{"compound": "otherwise H-covered Si(001)-2×1", "system": "band of the rock of GeH3 bonded to Ge (mixed with the rock of GeH3 bonded to Si; 2 modes per cell) at the reacting site after the step Ge2H6(g) → GeH3* + GeH3* (at the two atoms of one dimer (bare Si and bare Ge)), 2.4 nm² cell", "method": "rev-vdW-DF2", "remark": "not checked against measurements; the product may have lower forms", "infrared intensity I_⊥ (per cell, field perpendicular to the surface plane) [km/mol]": 0.2}
{"compound": "α-cristobalite SiO2(101) with 4.9 single silanols per nm²", "system": "band of the Si-O stretch of O bonded to Hf and Si (mixed with the Hf-O stretch of O bonded to Hf and Si; one mode per cell) at the reacting site after the step O-H* + HfI4 → O-HfI3* + HI, 1.6 nm² cell", "method": "HSE06-D3(BJ)", "remark": "not checked against measurements; the product may have lower forms", "infrared intensity I_⊥ (per cell, field perpendicular to the surface plane) [km/mol]": 470}
{"compound": "adsorbate-free Ru(0001)", "system": "band of the Hf-Cl stretch of Cl bonded to Hf (one mode per cell) at the reacting site after the step HfCl4 → HfCl3* + Cl*, 1.0 nm² cell", "method": "r2SCAN+rVV10", "remark": "not checked against measurements; the product may have lower forms", "infrared intensity I_⊥ (per cell, field perpendicular to the surface plane) [km/mol]": 21}